DFT results

When Pt4Cu3AgSb8 in P-3m1, #164 (on the lattice of Pt4Cu3AgBi8) is calculated with vdW-DF2, the computed band gap is 0.00 eV.
When Ti2CuAl4 in R-3m, #166 is calculated with DFT-PBEsol, the computed band gap is 0.00 eV.
When CuAu-ordered copper indium disulfide (+1% uniaxial strain along [110]) is calculated with DFT-HSE06, the computed band gap is 1.22 eV. When unstrained CuInS2 (tetragonal, I-42d) is measured, the band gap is 1.5 eV (direct).
When 1T-PdSe2 in P-3m1 (started as C2/m) is calculated with HSE06+D3(BJ), the computed band gap is 0.00 eV. Experimentally, PdSe2 (distorted pyrite-type orthorhombic, Pbca) has a band gap of 0.4 eV.
We ran DFT-PBEsol on HgCd2S2Se in R3m, #160 and found that its computed band gap is 0.00 eV.
When K4Ta3NbO12 in Im-3m, #229 (+2% biaxial strain in the (111) plane) is calculated with DFT (LDA), the computed band gap is 1.71 eV.
When Al5PSb4 in R3m, #160 (+0.5% biaxial strain in the (0001) plane) is calculated with DFT (LDA), the computed band gap is 0.28 eV.
We ran v2-sregTM on Ti6IrNi in Pm-3 and found that its computed band gap is 0.00 eV.
When Ba4NiAsO8 in Cmmm (on the lattice of Ba4NiSbO8) is calculated with DFT-HSE06, the computed band gap is 1.29 eV.
We ran DFT-HSE06 on CuIn5 in P4/mmm, #123 (-4.5% biaxial strain in the (100) plane, other dimensions held) and found that its computed band gap is 0.00 eV.
We ran DFT-PBEsol on LiNaBi2S4 in P2/m, #10 and found that its computed band gap is 1.38 eV.
We ran DFT-HSE06 on Cs2AgCuBr6 in I4/mmm, #139 (+3% biaxial strain in the (001) plane) (remark: doubtful) and found that its computed band gap is 0.52 eV.
We ran HSE06+D3 on tetragonal CHN (at 2 GPa) and found that its computed band gap is 8.02 eV.
When dicobalt trioxide (Co2O3) in Ia-3, #206 is calculated with DFT-PBEsol, the computed band gap is 0.17 eV. Experiment gives Co2O3 (phase not stated) a band gap of 1.8 eV (approximate value).
We ran r2SCAN-L on ReFe2Al in F-43m, #216 and found that its computed band gap is 0.00 eV.
When Mg3Nb6O11 in P-3m1, #164 (+1.5% biaxial strain in the (10-10) plane, other dimensions held) is calculated with DFT-PBEsol (remark: doubtful: the gap is so narrow that the bands may be crossed or inverted), the computed band gap is 0.14 eV.
When xenon (Xe) in Fm-3m, #225 (started as R-3m) is calculated with DFT (LDA), the computed band gap is 5.81 eV. In the lab, Xe (solid) shows a band gap of 9.3 eV (direct).
When magnesium carbodiimide (MgCN2) in R-3m, #166 (-0.5% biaxial strain in the (11-20) plane) is calculated with DFT-PBEsol, the computed band gap is 3.66 eV.
When RbNiO6I in P312, #149 is calculated with DFT-HSE06, the computed band gap is 3.23 eV.
When La5Ag4Sn in P4/mmm, #123 (+2.25% shear strain between [110] and [001]) is calculated with DFT-PBEsol, the computed band gap is 0.00 eV.
When Sr2VNbO6 in C2/m, #12 (no spin) is calculated with DFT-HSE06, the computed band gap is 0.00 eV.
We ran rVV10 on BiAlPAs in Pmm2, #25 and found that its computed band gap is 0.00 eV.
When In2PbCl2Br2 in C2/m, #12 (-1.2% biaxial strain in the (001) plane) is calculated with TPSS, the computed band gap is 1.74 eV.
We ran PBEsol+DMFT on Fe7Ir in I4/mmm, #139 and found that its computed band gap is 0.00 eV.
We ran PBEsol+DMFT on LaPdPtGe2 in C2, #5 and found that its computed band gap is 0.00 eV.
We ran DFT-PBEsol on Pd3Zn in Cmmm (on the lattice of Pd3Au) and found that its computed band gap is 0.00 eV.
When MgAu2Ga in Fm-3m is calculated with r2SCAN+SOC, the computed band gap is 0.00 eV.
We ran DFT-PBEsol on Na2Li2TiS2O2 in C2/m (at 12 GPa) and found that its computed band gap is 0.00 eV.
When Zr2Sn2S5Se3 in P3m1, #156 (at 2 GPa) is calculated with HSE12, the computed band gap is 1.42 eV.
When TiRu6Si5 in Cmmm, #65 is calculated with DFT-r2SCAN, the computed band gap is 0.00 eV.
When KBiF6 in R-3 is calculated with DFT-HSE06, the computed band gap is 5.48 eV.
When In3AlNAs3 in P3m1 (-1.2% biaxial strain in the (0001) plane) is calculated with DFT-HSE06, the computed band gap is 0.00 eV.